Q: What does r²SCAN give for ZrZnAl<sub>2</sub> [P4/mmm]?
A: The electronic DOS in a window of about ±0.2 eV centered on the Fermi energy is 0.234 states/eV per atom, the unscreened plasma energy averaged over polarisation directions is 5.623 eV, the basal-plane Drude plasma energy ħω_p is 5.518 eV, the c-axis unscreened plasma energy is 5.828 eV, the direction-averaged resistivity scaling figure of merit (ρ<sub>0λ</sub>) is 15.20 10⁻¹⁶ Ω m² and the (ρλ)_ab is 15.68 10⁻¹⁶ Ω m².

Task: estimate the SevenNet-0 (machine-learned potential) result for Hf<sub>2</sub>RhAu<sub>3</sub> [P4mm].
Answer: shear modulus (VRH average) 24.83 GPa, Hill-averaged Young's modulus 70.99 GPa, C11 176.7 GPa, C12 163.2 GPa, C13 148.4 GPa and C33 242.9 GPa

Task: estimate the PET-MAD-S 1.6 (machine-learned potential) result for ordered In<sub>0.6</sub>Al<sub>0.4</sub>Sb<sub>0.4</sub>As<sub>0.6</sub> [R3m] (-2% strain applied along the [1-100] axis).
Answer: average volume per atom 28.4 Å³ per atom

Q: What does MACE-MPA-0 (machine-learned potential) give for Ga<sub>5</sub>AlN<sub>6</sub> [Cmmm] (-2% isotropic strain within the (001) plane)?
A: The energy relative to the unstrained structure is 7.467 meV per atom and the average in-plane normal stress (+ tensile, − compressive) is -6.616 GPa.

Task: estimate the HSE06 result for ordered K<sub>1.5</sub>Na<sub>0.5</sub>S [P-4m2].
Answer: calculated electronic band gap 3.21 eV

Task: estimate the LDA result for FeCoNi<sub>2</sub> [P4/mmm].
Answer: average volume per atom 10.2 Å³ per atom

Q: What does r²SCAN give for CoNi<sub>3</sub>Pd<sub>2</sub> [P3m1] (constrained to the CoNi<sub>3</sub>Cu<sub>2</sub> lattice)?
A: The net spin moment is 0.74 μB/atom.

Q: What does PBEsol give for BaFe<sub>2</sub>SbAs [I4mm]?
A: The ρ is 7.194 g/cm³, the average nearest-neighbor distance is 2.539 Å, the cell length a is 4.016 Å, the c is 12.76 Å and the average distance from the Fe site to its 8 nearest neighbors is 2.608 Å.